{"formula": "Ga2AlP2Sb", "sg": "P3m1", "xc": "PET-OMat-S (machine-learned potential)", "remark": "without LO-TO splitting", "highest zone-center phonon [cm-1]": 410}
{"formula": "Si₃Ge₂Sn", "sg": "Imm2", "xc": "PBE", "remark": "without LO-TO splitting", "highest zone-center phonon [cm-1]": 441}
{"formula": "MnFe₂", "sg": "Fmmm", "xc": "MEAM (force field)", "remark": "without LO-TO splitting", "highest zone-center phonon [cm-1]": 247}
{"formula": "Mn₂ZnAl", "sg": "P4/mmm", "xc": "PBEsol", "remark": "without LO-TO splitting", "highest zone-center phonon [cm-1]": 323}
{"formula": "Cu2CdTiS4", "sg": "I-42m", "xc": "PET-OMat-S (machine-learned potential)", "remark": "without LO-TO splitting", "highest zone-center phonon [cm-1]": 398}
{"formula": "La₃ScGe₃", "sg": "P6̄m2", "xc": "PET-OMAD-S (machine-learned potential)", "remark": "doubtful: it relaxed to a cell whose proportions differ from the given one's by over 8%; without LO-TO splitting", "highest zone-center phonon [cm-1]": 213}
{"formula": "Sn₂SiGe₃", "sg": "P3m1", "xc": "MACE-MPA-0 (machine-learned potential)", "remark": "without LO-TO splitting", "highest zone-center phonon [cm-1]": 304}
{"formula": "CaHfIrZn", "sg": "F4̄3m", "xc": "PBEsol", "remark": "without LO-TO splitting", "highest zone-center phonon [cm-1]": 257}
{"formula": "Co₄Pd", "sg": "Immm", "xc": "EAM (force field)", "remark": "without LO-TO splitting", "highest zone-center phonon [cm-1]": 284}
{"formula": "Ti₂GaAl", "sg": "Pmmm", "xc": "PBE", "remark": "without LO-TO splitting", "highest zone-center phonon [cm-1]": 309}
{"formula": "ScInN₂", "sg": "C2/m", "xc": "PBE", "remark": "without LO-TO splitting", "highest zone-center phonon [cm-1]": 569}
{"formula": "BaCa₂As₂", "sg": "Cmc2₁", "xc": "PBEsol", "remark": "without LO-TO splitting", "highest zone-center phonon [cm-1]": 259}
{"formula": "TiNbC", "sg": "P3m1", "xc": "PET-MAD-S 1.6 (machine-learned potential)", "remark": "without LO-TO splitting", "highest zone-center phonon [cm-1]": 603}
{"formula": "TiVSi₄", "sg": "F222", "xc": "PET-MAD-S 1.6 (machine-learned potential)", "remark": "without LO-TO splitting", "highest zone-center phonon [cm-1]": 461}
{"formula": "Cd₃SSeTe", "sg": "Cm", "xc": "PBE", "remark": "without LO-TO splitting", "highest zone-center phonon [cm-1]": 249}
{"formula": "PbSnSSe", "sg": "R3m", "xc": "PET-OMAD-S (machine-learned potential)", "remark": "without LO-TO splitting", "highest zone-center phonon [cm-1]": 183}
{"formula": "ZrPtGe2", "sg": "Pmn21", "xc": "PET-MAD-S 1.6 (machine-learned potential)", "remark": "without LO-TO splitting", "highest zone-center phonon [cm-1]": 242}
{"formula": "Ta2NbSi6", "sg": "C222", "xc": "PET-OMAD-S (machine-learned potential)", "remark": "without LO-TO splitting", "highest zone-center phonon [cm-1]": 391}
{"formula": "HfZr₅N₆", "sg": "C2/m", "xc": "PET-OMat-S (machine-learned potential)", "remark": "without LO-TO splitting", "highest zone-center phonon [cm-1]": 491}
{"formula": "ThPd", "sg": "Pnma", "xc": "PET-MAD-S 1.6 (machine-learned potential)", "remark": "without LO-TO splitting", "highest zone-center phonon [cm-1]": 135}
{"formula": "MgZnSe₂", "sg": "P3m1", "xc": "MACE-MPA-0 (machine-learned potential)", "remark": "without LO-TO splitting", "highest zone-center phonon [cm-1]": 305}
{"formula": "HfSiC₂", "sg": "P6₃mc", "xc": "PBEsol", "remark": "without LO-TO splitting", "highest zone-center phonon [cm-1]": 838}
{"formula": "Al₂AsSb", "sg": "Cm", "xc": "PBEsol", "remark": "without LO-TO splitting", "highest zone-center phonon [cm-1]": 282}
{"formula": "FeCo₂Ni₃", "sg": "C2/m", "xc": "PET-OMat-S (machine-learned potential)", "remark": "without LO-TO splitting", "highest zone-center phonon [cm-1]": 282}
{"formula": "ReSb₄", "sg": "P1̄", "xc": "PET-OMAD-S (machine-learned potential)", "remark": "without LO-TO splitting", "highest zone-center phonon [cm-1]": 220}
{"formula": "In₄GaP₂As₃", "sg": "R3m", "xc": "PBEsol", "remark": "without LO-TO splitting", "highest zone-center phonon [cm-1]": 315}
{"formula": "In2GaAlSb4", "sg": "Cm", "xc": "PBE", "remark": "without LO-TO splitting", "highest zone-center phonon [cm-1]": 293}
{"formula": "Ta2NbC3", "sg": "P-3m1", "xc": "LDA", "remark": "without LO-TO splitting", "highest zone-center phonon [cm-1]": 681}
{"formula": "Au3CuSn4", "sg": "C2/m", "xc": "MACE-MPA-0 (machine-learned potential)", "remark": "without LO-TO splitting", "highest zone-center phonon [cm-1]": 179}
{"formula": "Pt2In3Al", "sg": "Cmmm", "xc": "PET-OMat-S (machine-learned potential)", "remark": "without LO-TO splitting", "highest zone-center phonon [cm-1]": 252}
{"formula": "ZrTiGeSi₃", "sg": "C2", "xc": "PET-MAD-S 1.6 (machine-learned potential)", "remark": "without LO-TO splitting", "highest zone-center phonon [cm-1]": 386}
{"formula": "Fe₂CoNi", "sg": "Cmcm", "xc": "EAM (force field)", "remark": "doubtful: it relaxed to a cell whose proportions differ from the given one's by over 8%; without LO-TO splitting", "highest zone-center phonon [cm-1]": 314}